When O interstitial in amorphous In-Ga-O (In:Ga = 1:1) is calculated with r²SCAN (remark: a learned potential made the glass; not checked against measurements, and a related check on crystals missed), the standard deviation over sites of the transition level (0/-2) is 0.19 eV and the standard deviation over sites of the transition level above valence band (0/-2) is 0.22 eV.
We ran ωB97X-D3(BJ) on gaseous RhCp(C2H4)⁻ (doublet, anion of: (cyclopentadienyl)(ethylene)rhodium) and found that its shortest Rh-C distance (center to ligand) is 2.071 Å, its longest Rh-C distance (center to ligand) is 2.339 Å and its C2H4-Rh-Cp angle is 161 degrees.
We ran PBEsol on Mn diffusion along the Σ11 symmetric tilt grain boundary of fcc Cu with boundary plane (113) and tilt axis [1-10] (remark: the same calculation in r2SCAN missed its lab check) and found that its energy of the substitutional Mn above the most stable state of Mn there is 0.00 eV and its energy of the pair of substitutional Mn and a vacancy on Cu sites above the most stable state of Mn there is 0.96 eV.
When the gas-phase ion-pair dissociation e⁻ + B(SiCl<sub>3</sub>)Cl<sub>2</sub> → B(SiCl<sub>3</sub>)Cl⁺ + Cl⁻ + e⁻ is calculated with r2SCAN-D4//ωB97X-D3(BJ) (remark: not checked against measurements), the thermochemical threshold energy at 0 K is 8.79 eV.
We ran PBEsol ΔSCF on r2SCAN+rVV10 geometries on a surface Hf atom (bonded to 6 O, and to O of the adsorbate; 1.9 Å below the adsorbate-free surface's top heavy atom; one of 2 alike) beside intact adsorbed MeSO3H on hydroxylated monoclinic HfO<sub>2</sub> (-111) facet with 2.3 terminal OH and 2.3 μ-OH groups per nm² (coverage 0.76 per nm²) (remark: its lab check passed, but had no case like this; at best metastable, as a reacted form is lower; less sure for a transition metal in a compound) and found that its core-level Hf 4f7/2 binding-energy shift (relative to the substrate's own line) is 0.22 eV.
We ran rev-vdW-DF2 on r2SCAN+rVV10 geometries on the reaction Si-O + HF → Si-F + H-O of one molecule with one Si-O bond in amorphous SiO2 of low density (at one 1.63 Å bond picked for a low product, with the attacked Si bonded to 4 O, and the leaving O to 2 Si at an angle of 160° to the bond) (remark: barely checked against measurements; the glass is a bond-switching model; probably about 0.2 eV too low, to judge by coupled cluster on molecules) and found that its transition-state energy (relative to the free gas and the empty glass) is 0.57 eV and its activation barrier (from the molecule's lowest state beside the bond) is 0.96 eV.
When the gas-phase reaction HfCl2(NMe2)2 → HfCl2(NMe2) + NMe2 is calculated with a collision-limit estimate on PBE0-D3(BJ) (remark: not checked against measurements), the log10 of an upper bound on the high-pressure rate constant in s⁻¹ (200 °C) is -22.8, the log10 of an upper bound on the high-pressure rate constant in s⁻¹ (300 °C) is -15.5 and the log10 of an upper bound on the high-pressure rate constant in s⁻¹ (400 °C) is -10.4.
When a F–vacancy defect pair (F<sub>N</sub>–V<sub>Ga</sub>) in wurtzite gallium nitride (P6<sub>3</sub>mc) (charge +2, spin 3/2, about Cs symmetry, nucleus: Ga with 4 N at 1.93 to 1.94 Å, 1.93 Å from the atom with the most spin) is calculated with PBEsol on HSE06 geometries (remark: a state with opposed spins is lower; the ground state is unsure), the quadrupole coupling eQVzz/h of ⁶⁹Ga is 6.03 MHz and the net spin on the atom (in its Voronoi cell) is -0.001 electrons.
When the Si(NH<sub>2</sub>)<sub>3</sub>⁺ + NH<sub>2</sub> + 2e⁻ channel in electron ionization of gas-phase Si(NH<sub>2</sub>)<sub>4</sub> is calculated with r2SCAN-D4//ωB97X-D3(BJ) (remark: not checked against measurements), the thermochemical threshold energy at 0 K is 10.00 eV.
When the gas-phase dissociation Si(OH)2(OEt) → Si(OH)2 + OEt is calculated with r2SCAN-D4//ωB97X-D3(BJ) (remark: not checked against measurements; a structure keeps a stray imaginary mode), the bond dissociation energy at 0 K is 2.91 eV.
We ran r2SCAN+rVV10//rev-vdW-DF2 on the reaction MoO(NH)Cl4* → MoOCl4* + NH* on Mo/N-terminated β-Mo2N(001) (remark: this method puts whole depositions too far uphill) and found that its reaction energy (each species adsorbed separately) is -2.16 eV.
When one triplet O2 molecule in amorphous phase of Al<sub>2</sub>SiO<sub>5</sub> (at one cell's bottleneck, in a ring of 2 Al, 3 Si and 5 O atoms, centred 1.64 Å from the nearest atom of the undisturbed glass, closest contact O to Al 2.01 Å) is calculated with r2SCAN+rVV10 (remark: not checked against measurements; a learned potential made the glass; the search can miss sites where the gas takes an electron or reacts), the barrier to permeation (highest point of the easiest path through the glass, relative to the free gas) is 2.52 eV, the barrier to diffusion (highest point of the easiest path through the glass, relative to the lowest site) is 2.07 eV and the zero-point correction to the barrier to permeation is 0.06 eV.
We ran transition-state theory with Eckart tunneling on PBE0-D3(BJ)//ωB97X-D3(BJ) on the gas-phase abstraction Cu(iPr-amd) + OH → Cu(CH3CH(CH3)NC(CH2)NCH(CH3)CH3) + H2O (iPr-amd: N,N'-diisopropylacetamidinate) (remark: not checked against measurements; overstated, as the saddle lies below the reactants; the pair may be trapped as a complex) and found that its log10 of the rate constant in cm³ molecule⁻¹ s⁻¹ (100 °C, high-pressure limit) is -9.3, its log10 of the rate constant in cm³ molecule⁻¹ s⁻¹ (200 °C, high-pressure limit) is -9.2, its log10 of the rate constant in cm³ molecule⁻¹ s⁻¹ (300 °C, high-pressure limit) is -9.2 and its log10 of the rate constant in cm³ molecule⁻¹ s⁻¹ (400 °C, high-pressure limit) is -9.4.
When the reaction Ru(C6H6)(chd) → Ru(C6H6)* + chd (Ru(C6H6)(chd) = (benzene)(1,3-cyclohexadiene)ruthenium) on amorphous Ta<sub>2</sub>O<sub>5</sub> surface with an OH density of 4.7 nm⁻² (1.27 nm² cell, gas at 10 Pa) is calculated with transition-state theory on r2SCAN+rVV10 (remark: this method missed its lab check on sticking probabilities; a lower path may exist; one patch of a glass that a learned potential made; the saddle may be that of another motion; the slab has a lower form; with estimated vibrations), the log10 of the net rate per site in s⁻¹, ignoring competing reactions (150 °C) is -16.6, the log10 of the net rate per site in s⁻¹, ignoring competing reactions (250 °C) is -13.7, the log10 of the net rate per site in s⁻¹, ignoring competing reactions (350 °C) is -11.7 and the log10 of the net rate per site in s⁻¹, ignoring competing reactions (450 °C) is -10.3.
We ran r2SCAN+rVV10 on a free-standing Hf<sub>0.5</sub>Zr<sub>0.5</sub>O<sub>2</sub> slab (parent phase: tetragonal P42/nmc, orientation: (112), cation layers: 8) (indexed on a 3.6 × 3.6 × 5.2 Å cell, Hf and Zr in alternate planes, with 3 NH3 taken up on each face per 37 Å² cell) (remark: not checked against measurements; it may have no barrier to the lower form; only metastable) and found that its polar displacement of the cations relative to the anions in the film's middle (in-plane magnitude) is 0.045 Å and its polar displacement of the cations relative to the anions in the film's middle (out-of-plane magnitude) is 0.000 Å.
We ran r²SCAN on a Zn atom (bonded to 3 O; to 4 O without the defect; 2.58 Å from the defect) at an O vacancy holding two H (charge 0; as two H on metals; the missing O was bonded to 1 In, 1 Ga and 1 Zn; nearest metals Zn at 2.6 Å, In at 2.6 Å, Ga at 2.7 Å, Zn at 2.9 Å and Zn at 3.2 Å) in low-density a-InGaZnO<sub>4</sub> (ρ = 5.53 g/cm³) (remark: such values missed their lab check; a learned potential made the glass) and found that its quadrupole coupling C_Q of ⁶⁷Zn is 46.4 MHz and its field-gradient asymmetry η is 0.77.
We ran r²SCAN on an interstitial Ti atom (Ti<sub>i</sub>) in β-silicon nitride (P6<sub>3</sub>/m) (in its lowest form at each charge) (remark: not checked against measurements) and found that its relaxation volume (charge +2, Fermi level at the valence band top) is 2.9 Å³ and its relaxation volume (charge +2, Fermi level at the conduction band bottom) is 7.5 Å³.
We ran RPBE + transition-state theory with a kT/h prefactor on a Si dangling bond (backed by two Si and one O) near the interface of SiO2 on Si0.75Ge0.25(001) strained to Si (0.7 Å into the Si0.75Ge0.25 from interface 2, total charge 0, reaction: Si• + H2O → Si-OH + H) (remark: one path at one site in one model; the released atom ends up bonded, not free; not checked against measurements) and found that its log10 of the zero-point-corrected reverse rate per second (at 125 °C) is -1.5 and its log10 of the zero-point-corrected reverse rate per second (at 400 °C) is 4.6.
When gaseous AlMeBr⁺ (singlet, cation of: bromo(methyl)aluminium) is calculated with ωB97X-D3(BJ), the Hirshfeld charge on the Al atom is 0.89 e, the Hirshfeld charge on the methyl ligand is 0.06 e and the Hirshfeld charge on the Br atom is 0.05 e.
When an isolated neutral Rb–Sr atom pair (lowest electronic state found, relative to the separate atoms) is calculated with scalar-relativistic PBE0 (remark: not checked against measurements), the interaction energy (1.3 Å apart) is 71.26 eV, the interaction energy (1.4 Å apart) is 50.89 eV, the interaction energy (1.5 Å apart) is 36.81 eV, the interaction energy (1.6 Å apart) is 26.90 eV, the interaction energy (1.8 Å apart) is 14.77 eV and the interaction energy (2 Å apart) is 8.458 eV.
When AlMe3 adsorbed on hydroxylated bixbyite Y2O3(111), with 3.1 bridging OH per nm² (coverage 0.52 per nm², intact) is calculated with r2SCAN+rVV10 (remark: not checked against measurements), the adsorption energy (against half a free Al2Me6 molecule) is -2.23 eV.
When the reaction Mo(CO)6 → Mo(CO)5* + CO* at a full inhibitor layer of methanesulfonic acid (bound by MeSO3H → CH3SO3* + ½ H2; 6.1 per nm²) on bare W(110) (1.48 nm² cell, gas at 10 Pa) is calculated with transition-state theory on optB88-vdW//r2SCAN+rVV10 (remark: not checked against measurements; from a constrained structure, not a true saddle; the final products' energy is unknown; with estimated vibrations), the log10 of the net rate per site in s⁻¹, ignoring competing reactions (150 °C) is -91.2, the log10 of the net rate per site in s⁻¹, ignoring competing reactions (250 °C) is -74.2 and the log10 of the net rate per site in s⁻¹, ignoring competing reactions (350 °C) is -62.7.
When gaseous GeHMe (name: hydrido(methyl)germanium) is calculated with binary-encounter-Bethe (BEB) theory on Hartree-Fock orbitals with an ωB97M-V threshold (remark: not checked against measurements), the peak total electron-impact ionization cross section is 7.50 Å² and the electron energy at the peak of the ionization cross section is 59 eV.
When the elementary step CH<sub>3</sub>* + * → CH<sub>2</sub>* + H* on Ru(10-15) is calculated with harmonic transition-state theory on optB88-vdW//rev-vdW-DF2 (remark: the same calculation in rev-vdW-DF2 missed its lab check on barriers), the log10 of the forward rate constant in s⁻¹ (200 °C) is 7.4, the log10 of the forward rate constant in s⁻¹ (300 °C) is 8.3, the log10 of the forward rate constant in s⁻¹ (400 °C) is 9.0 and the log10 of the backward rate constant in s⁻¹ (300 °C, per site at unit coverages) is 7.5.
We ran r2SCAN+rVV10 on initially bare AlN(10-10), after adsorbing 2.2 HCl per nm² (0.93 nm² cell) and found that its mean Bader charge (added Cl bonded to 1 Al) is -0.84 e and its mean Cl-Al bond length (added Cl bonded to 1 Al) is 2.149 Å.
We ran r²SCAN on a Ga atom (bonded to 5 O at 1.87 to 1.96 Å) (the lower in coupling of 2 such) in Ga<sub>2</sub>O<sub>3</sub> (amorphous) (defect-free, quenched sample 3) (remark: such values missed their lab check; a learned potential made the glass) and found that its quadrupole coupling C_Q of ⁷¹Ga is -11.7 MHz and its field-gradient asymmetry η is 0.55.
We ran HSE06 on cubic La<sub>4</sub>Sb<sub>3</sub> (I-43d) (r2SCAN structure) (remark: without dispersion, so weakly bound layers or chains may lie too far apart) and found that its ballistic conductance per area (across the (001) plane) is 0.301 ×10¹⁵ S/m², its ballistic conductance per area (across the (110) plane) is 0.290 ×10¹⁵ S/m² and its ballistic conductance per area (across the (111) plane) is 0.295 ×10¹⁵ S/m².
We ran transition-state theory on PBE0-D3(BJ) on r2SCAN+rVV10 geometries on one Ar atom in amorphous phase of Si<sub>2</sub>N<sub>2</sub>O (remark: not checked against measurements; a learned potential made the glass; uncertain by an order of magnitude or more; a real film may be far more permeable) and found that its log10 of the permeability in mol/(m s Pa) (dilute gas, 25 °C, median over 5 cells) is -95.5, its log10 of the permeability in mol/(m s Pa) (dilute gas, 200 °C, median over 5 cells) is -65.6, its log10 of the permeability in mol/(m s Pa) (dilute gas, 400 °C, median over 5 cells) is -50.4 and its log10 of the permeability in mol/(m s Pa) (dilute gas, 900 °C, median over 5 cells) is -35.1.
We ran HSE06 on substitutional V at the W site in freestanding monolayer 2H-WSe<sub>2</sub> under 2% biaxial tensile strain (remark: such sites, shapes and spins missed their lab check) and found that its net spin moment (charge +1) is 2 μB, its distance from the V atom to its nearest neighbour, Se (charge +1) is 2.51 Å, its Bader charge of the V atom (charge +1) is 1.31 e, its net spin moment (charge 0) is 1 μB, its distance from the V atom to its nearest neighbour, Se (charge 0) is 2.49 Å and its Bader charge of the V atom (charge 0) is 1.31 e.
When the gas-phase dissociative electron attachment e⁻ + SeHEt → SeEt + H⁻ is calculated with CCSD(T)//ωB97X-D3(BJ) (remark: not checked against measurements), the thermochemical threshold energy at 0 K is 2.49 eV.
When the gas-phase ion-pair formation e⁻ + B(OMe) → B⁺ + OCH3⁻ + e⁻ is calculated with r2SCAN-D4//ωB97X-D3(BJ) (remark: not checked against measurements), the thermochemical threshold energy at 0 K is 13.42 eV.
We ran ωB97X-D3(BJ) on the gas-phase TS for protolytic formation of SnCl<sub>3</sub>I from SnCl<sub>4</sub> and HI with release of HCl (singlet path) and found that its magnitude of the imaginary frequency is 731 cm-1, its Cl-I distance (additional bond between the two reactants) is 3.28 Å, its Cl-I Mayer bond order (additional bond between the two reactants) is 0.13 and its total Hirshfeld charge on the first reactant's atoms is -0.07 e.